Crystal & Space group & System & Theory & Electron work function [eV] \\
\hline
Hf6Cd4Tl2N3 & P-3m1 & (0001) surface & r2SCAN & 4.0 \\
ScTi$_8$O$_6$ & P2/m & (102) facet & r2SCAN & 3.5 \\
LiNi$_2$Si$_2$ & I4/mmm & (103) facet, without spin polarization & PBEsol & 4.5 \\
CaRh$_3$Te$_6$ & P-31m & (2-1-12) facet & r2SCAN & 4.7 \\